Computed values

Calculations on the transfer of one chlorine atom from Al(CH3)2Cl* to the surface, leaving Al(CH3)2*, on NiAl(110) (Al/Ni-terminated, 8.5 preadsorbed CO/nm²) (lateral cell area: 0.94 nm²) with rev-vdW-DF2 (remark: the saddle has no imaginary mode on a rigid slab) yield a r(Al···Cl) of the scissile bond in the transition structure of 3.26 angstrom, a transition-state net Bader charge of the adsorbate of 0.13 e and a ZPE correction to the forward barrier of -0.01 eV.
Calculations on the reaction AlH3Cl* → AlH3* + Cl* on Al/Cu-terminated θ-CuAl2(101) with rev-vdW-DF2 yield a r(Al···Cl) of the scissile bond in the transition structure of 3.05 angstrom, a ν‡ (magnitude of the imaginary frequency, fixed slab) of 59 cm^-1, a transition-state net Bader charge of the adsorbate of -0.89 e and a ZPE correction to the forward barrier of -0.01 eV.
Calculations on dissociation of adsorbed AlBr2Cl into AlBr2* and Cl* on Al-terminated ZrAl3(110) (D0₂₃ structure) with rev-vdW-DF2 yield a r(Al···Cl) of the scissile bond in the transition structure of 3.00 angstrom, a ν‡ (magnitude of the imaginary frequency, fixed slab) of 75 cm^-1, a transition-state net Bader charge of the adsorbate of -1.44 e and a ZPE correction to the forward barrier of -0.01 eV.
Calculations on the reaction Al(CH3)Cl2* → Al(CH3)Cl* + Cl* on Al/Cu-terminated η2-CuAl(001) (axes b < c < a) with rev-vdW-DF2 yield a r(Al···Cl) of the scissile bond in the transition structure of 3.48 angstrom, a ν‡ (magnitude of the imaginary frequency, fixed slab) of 75 cm^-1, a transition-state net Bader charge of the adsorbate of -1.34 e and a ZPE correction to the forward barrier of -0.02 eV.